First-principles data

* NaMoO2 (P-1), Ta substituting for Mo (site 2 of 2), 1 in 8: optPBE-vdW DOS within ~0.4 eV of E_F 0.156 states/eV per atom
* InAl3N2As2 (P3m1): HSE06 calculated bandgap energy 0.00 eV